compound, symmetry, system, method, remark, separation of atomic planes 1 and 2 from the top after relaxation [Å], separation of atomic planes 2 and 3 from the top after relaxation [Å], separation of atomic planes 3 and 4 from the top after relaxation [Å]
Rh, Fm-3m, "substrate-free layer, 3.08 nm thick, parallel to the (111) plane, slab of 14 atomic layers, ordered H adlayer (8 atoms/nm²) on the top surface", r²SCAN, "magnetic here, unlike the bulk, perhaps spuriously", 2.186, 2.183, 2.200
Pt, Fm-3m, "substrate-free layer, 1.13 nm thick, parallel to the (111) plane, slab of 5 atomic layers, ordered H adlayer (7.5 atoms/nm²) on the top surface", PBEsol, -, 2.316, 2.254, 2.240